First-principles data

Formula; System; Method; Remark; Result
the reaction AlCl2* → AlCl* + Cl* on Ru(0001); -; RPBE//rev-vdW-DF2; -; activation energy from the adsorbed reactant 0.09 eV
H-elimination step cyclo[C(CH3)CH2CH2CH2CH2CH]* → cyclo[C(CH3)CH2CH2CH2CHCH]* + H* on an Mo(110) slab; -; r2SCAN+rVV10//rev-vdW-DF2; the same calculation in rev-vdW-DF2 missed its lab check; "activation energy from the adsorbed reactant 0.17 eV; transition-state energy relative to the gas-phase reactant -1.61 eV"
elementary step IrCl2* → IrCl* + Cl* on the Si-terminated (011) surface of IrSi (axes b < a < c); -; optB88-vdW//rev-vdW-DF2; "the same calculation in rev-vdW-DF2 missed its lab check; the saddle has no imaginary mode on a rigid slab; the top lies below the separated reactants or products"; activation energy from the adsorbed reactant -0.04 eV
the reaction CH3NHC* → CH2NHC* + H* on Ir(111); -; RPBE//rev-vdW-DF2; -; activation energy from the adsorbed reactant 1.18 eV
ring opening of adsorbed cyclo[C(CCH2)CCCHCH] to adsorbed CH2CC(C)CHCHC on the mixed Ni/Si-terminated NiSi(111) surface; -; RPBE//rev-vdW-DF2; "the surface itself rearranges; the barrier may be too low, as DFT didn't follow the whole path; a much lower path may exist"; activation energy from the adsorbed reactant 2.19 eV
C2H4(ads) → CH2CH(ads) + H(ads) on Rh(111) at a C precoverage of 4.0 nm⁻²; 1.01 nm² cell; rev-vdW-DF2; this method missed its lab check on clean surfaces' barriers; "activation energy from the adsorbed reactant 0.57 eV; reverse activation barrier from the separately adsorbed products 0.42 eV; change in transition-state energy from the clean surface, with both energies relative to the gas 0.28 eV"
reaction cyclo[C(CHCH)CCCHCH]* → cyclo[C(CH)CCCHCH]* + CH* on Si-terminated NiSi2(111); -; r2SCAN+rVV10//rev-vdW-DF2; "the same calculation in rev-vdW-DF2 missed its lab check; the surface itself rearranges"; activation energy from the adsorbed reactant 1.92 eV
reaction Mo((CH3)3CN)* → Mo(CH3C(CH2)(CH3)N)* + H* on Si-terminated hexagonal MoSi2(10-11); -; optB88-vdW//rev-vdW-DF2; the same calculation in rev-vdW-DF2 missed its lab check; activation energy from the adsorbed reactant 1.76 eV